Calculated properties

wz-AlN:Sr,Sn with 12.5% Sr and 12.5% Sn as percentages of all cation sites, 0 GPa, Al36Sr6Sn6N48 quasirandom supercell, single configuration by r2SCAN+rVV10 (remark: not checked against measurements) -> a lattice parameter 3.258 Å, lattice constant c 5.210 Å
skutterudite LaRu4Sb12, geometry optimized at the r²SCAN level by LAK + Boltzmann transport with a constant mean free path (remark: the same calculation in r2SCAN missed its lab check) -> initial slope dρ_H/dB of the ordinary Hall resistivity at 295 K (negative if electron-like) 16.1 ×10⁻¹⁰ m³/C
gas-phase reaction Ag(tfac) → Ag + tfac, tfac: trifluoroacetylacetonato by ωB97M(2)//PBE0-D3(BJ) (remark: not checked against measurements) -> bond dissociation enthalpy at 298 K 259.8 kJ mol⁻¹
reaction step Ta(NH3)Cl2(ad) → Ta(HCl)(NH2)Cl(ad) over ε-TaN(10-11) with nitrogen termination by RPBE//rev-vdW-DF2 (remark: further bonds break past the saddle) -> energy barrier for the surface reaction from the adsorbed initial state 2.02 eV
polar orthorhombic (Pca21) Hf0.5Zr0.5O2 with Y on 6.25% of the cation sites and compensating vacancies on 1.56% of the O sites, (111) film at -2% biaxial strain, one quasi-random Hf15Zr15Y2O63 cell, uniform polarization reversal through the tetragonal structure by r2SCAN+rVV10 (remark: not checked against measurements) -> ΔEsw (switching barrier) 44.7 meV per formula unit, energy of the polarization-reversed state with respect to the starting state, for a fixed dopant arrangement 20.1 meV per formula unit, half the switched polarization along c 51.8 μC cm⁻², out-of-plane spontaneous polarisation 30.9 μC cm⁻²
asymmetric 52.2° grain boundary (5 -11 3)/(-5 -9 7) (Σ31) in fcc Ir by GGA-PBEsol (remark: not checked against measurements) -> grain boundary energy 1.73 J/m2
aqueous cleavage of the Ti-N bond of Ti(OOH)(OH)2-NHTi(OH)3 (a cluster model of titanium nitride in peroxide) by HO2⁻ (keeping its O-O bond), 3 added explicit waters, c(etchant) = 1 mol/L, via initial addition of the new group to the metal by PBE0-D3(BJ)/SMD//B3LYP-D4 (remark: this method missed its lab check; includes the metal's uptake of water; the metal may hold too few waters; forms with a further bridge, which can be much lower, were left out) -> G(TS4) − G(separated reactants) for Ti-N cleavage at 25 °C -34.6 kJ mol⁻¹, ΔG of the product complex vs. separated reactants (25 °C) -118.2 kJ mol⁻¹
TiO2:Zn,H (rutile, 1 Zn_Ti + 2 H_i in 8 f.u.), minimum-energy configuration among those examined, no residual stress, sp. gr. Cm, rutile parent-cell axes (a ≤ b) by LDA (remark: not checked against measurements) -> unit cell parameter a 4.476 Å, lattice constant b 4.694 Å, lattice parameter c 2.934 Å, cell volume divided by the number of formula units 30.82 Å3, maximum deviation of the cell angles from 90° 1.3 degrees
gaseous GeMe2(OMe)2, name: dimethoxydimethylgermane by ωB97X-D3(BJ) -> Hirshfeld charge of the germanium atom 0.52 e, Hirshfeld partial charge on each Me ligand -0.05 e, stockholder (Hirshfeld) charge per MeO ligand -0.21 e
adsorbate-free Cu(111), O atom (bonded to C and Hf, and to Cu of the surface; one of 2 alike) of intact adsorbed Hf(OMe)4, 1.14 nm⁻² coverage by r2SCAN on r2SCAN+rVV10 geometries -> Bader charge on O in the ground state -1.22 e, final-state partial charge on O from Bader analysis, including the charge of the core hole -0.75 e, ΔN_Bader of the adsorbate (core-hole state minus ground state, overestimates charge transfer) 0.45
gas-phase reaction CH3C(CH3)O → CH3CO + CH3 by CCSD(T)//PBE0-D3(BJ) -> ΔH_rxn at 298 K 348.7 kJ mol⁻¹
O vacancy near the SiO2/4H-SiC(11-20) interface, 1.7 Å into the amorphous SiO2 from interface 2, at a site bonded to 2 Si, Fermi level at the VBM of 4H-SiC, against O2 molecules by r²SCAN (remark: one site in one model; the carrier is trapped on other atoms nearby; the defect moves or rebonds away from this site; not checked against measurements) -> E_form(q = -2) 11.96 eV
atomic H adsorbed on Ru(0001), with a quarter layer of O in hcp hollows (2×2), adsorbate density 0.99 nm^-2 by vdW-DF2 (remark: not checked against measurements) -> E_ads (negative for stable adsorption) -2.50 eV, adsorption energy relative to ½ H2 -0.05 eV
AlN in the NaCl (B1) structure containing 50% yttrium on the metal sites, 0 GPa, Al24Y24N48 quasirandom supercell, single configuration by r2SCAN+rVV10 -> Bader charge of Al (average) 2.47 e, Bader charge of Y (average) 1.99 e, Bader charge of N (average) -2.23 e
bixbyite In2O3, point defect Cr(In), charge +1, spin 1, on the In site with 6 O at a mean 2.19 Å, about C2 symmetry, nucleus: In with 6 O at 2.13 to 2.26 Å, 3.33 Å from the atom with the most spin, mean of 2 alike by PBEsol on HSE06 geometries -> Voronoi atomic spin population ρ 0.008 electrons
tetragonal Ti2Cd in I4/mmm, geometry optimized at the r²SCAN level by r2SCAN + Boltzmann transport with a constant relaxation time (remark: this method missed its lab check on Hall coefficients for a constant mean free path; a component's sign depends on the scattering that is assumed) -> low-field Hall coefficient R0 for H ∥ a at T = 295 K 8.64 ×10⁻¹⁰ m³/C, low-field ordinary RH (295 K, H ∥ c) 1.78 ×10⁻¹⁰ m³/C, direction-averaged initial slope dρ_H/dB of the ordinary Hall resistivity at 295 K (negative if electron-like) 6.36 ×10⁻¹⁰ m³/C
dimerized Si0.5Ge0.5(100)-(2×1) with all dimer atoms singly capped by hydrogen, etch step (*Si)2Ge(OH)2 + H2O(g) + H2O(g) → (*Si)Ge(OH)3 + *SiH + H2O(g) (H2O breaking the Ge-Si back bond, with a second H2O as the proton's relay; once the site has reacted with 1 H2O), attack on the 2.40 Å bond of the Ge with pre-reaction bonds to O (1.79, 1.81 Å) and Si (2.40, 2.41 Å), in a cell of 1.22 nm² by r2SCAN+rVV10 (remark: one random arrangement of the alloy) -> ΔZPE‡ (relative to the adsorbed state) -0.15 eV, zero-point energy correction to the TS energy with respect to the isolated reactants 0.07 eV, ΔZPE for co-adsorption of both molecules prior to reaction 0.22 eV, ZPE(separated products) − ZPE(separated reactants) 0.01 eV
orthorhombic RhSi in Pnma, freestanding 0.64-nm-thick (001)-oriented thin film, 8-atomic-layer slab, both surfaces Si-terminated, unrelaxed spacing of 0.93 Å to the subsurface Rh layer, T = 300 K, transport along [100] by PBEsol on rescaled r2SCAN geometries (remark: not checked against measurements) -> ballistic conductance divided by width (Gb/W) 2.68 G₀/nm, G_ballistic/A 0.327 ×10¹⁵ S/m², ballistic conductance per unit area relative to bulk 2.74, (σ/τ)/(σ/τ)_bulk at equal constant τ 4.41
threefold-coordinated N with a dangling bond (bonded to two Al and one Ga) near Si3N4/Al0.25Ga0.75N interfaces on polar Al0.25Ga0.75N faces, 0.8 Å into the Al0.25Ga0.75N from interface 2, the N face, (000-1), of Al0.25Ga0.75N against Si3N4, total charge 0, reaction: N• + H2 → N-H + H by r²SCAN (remark: one path at one site in one model; the released atom ends up bonded, not free; the start is hardly a minimum; the H2 is bound to the site; only H's modes are counted, with one too many at the saddle; not checked against measurements) -> forward-barrier shift from zero-point motion with hydrogen -0.024 eV, zero-point correction to the forward migration or reaction barrier for ²H -0.017 eV, zero-point energy correction to the reverse barrier for hydrogen -0.287 eV, zero-point correction to the reverse barrier with deuterium -0.203 eV, ΔE_ZPE (reaction, H) 0.262 eV, zero-point energy correction to the reaction energy, with deuterium 0.186 eV
an O vacancy near the interface of Al2O3 on Al0.25Ga0.75N(0001), 3.0 Å into the amorphous Al2O3 from interface 1, the Ga face, (0001), of Al0.25Ga0.75N against Al2O3, at a site bonded to 4 Al by HISS (remark: one site in one model; the same calculation in HSE06 missed its lab check) -> (+1/0) charge transition level above the VBM of Al0.25Ga0.75N 4.00 eV
4H-SiC, point defect Fe(Si), 4H polytype, charge +1, spin 3/2, on the hexagonal site of Si, about C3v symmetry, nucleus: Si with 4 C at 1.87 to 1.91 Å, 3.09 Å from the atom with the most spin, mean of 6 alike by r2SCAN on HSE06 geometries (remark: the ground state is unsure) -> Voronoi atomic spin population ρ 0.013 electrons
clean TiN(100), reaction [C5H4N]* + MoO2Cl2 → Cl* + [C5H4N]MoO2Cl* at a full inhibitor layer of pyridine (bound by pyridine → C5H4N* + ½ H2; 4.5 per nm²), slab cell with a surface area of 1.78 nm² by rev-vdW-DF2//r2SCAN+rVV10 (remark: not checked against measurements; from a constrained structure, not a true saddle; the top may be a constrained point on the way into the layer) -> TS energy relative to separated reactants 1.35 eV
reaction N2* → 2 N* on Si-terminated tetragonal MoSi2(112) precovered with 16.9 Si per nm², lateral cell area: 1.24 nm² by optB88-vdW//rev-vdW-DF2 (remark: not checked against measurements; the surface itself rearranges; the layer rearranges into a lower form than its reference; the layer has a lower arrangement that the search missed) -> reaction energy with each species adsorbed separately -1.46 eV
intermediate in the aqueous cleavage of the Si-H bond of Si(OH)F2-H by HF, 3 further explicit waters, etchant at 1 mol/L, associative path; at this point: adduct by B3LYP-D4/C-PCM -> distance between the central Si and the leaving H 1.473 Å